First-principles data

[an optimally tuned hybrid (PBE-based)] CdAsP (Pna21, #33): optimally tuned α_SR = 24.1 %, Wannier spread Ω of the orbital used for tuning = 3.88 Å²